HSE06 gives PtIrGe2 (platinum iridium germanide) [Pmc21, No. 26] a calculated band gap of 0.00 eV.

PBEsol+DMFT predicts that manganese aluminum [Pm-3m, No. 221] ((110)-plane biaxial strain: -0.8%) has a calculated band gap of 0.00 eV.

r²SCAN predicts that CaNi3ZnAl intermetallic [P2/m, No. 10] (uniaxial strain ∥ [100]: -0.5%) has a calculated band gap of 0.00 eV.

HSEsol predicts that Ga3PAsBi [Imm2, No. 44] (constrained to the Ga3PAsSb lattice) has a calculated band gap of 0.46 eV.